The reaction H(g) → H(surface) on initially bare Ru(10-10), after adsorbing 2.2 H per nm² (0.92 nm² cell) was studied in RPBE//r²SCAN+rVV10 (remark: r2SCAN+rVV10 missed its lab check; its electronic state is in doubt; r2SCAN+rVV10's magnetism here may be an artefact), where its average reaction energy from zero to this coverage equals -2.71 eV.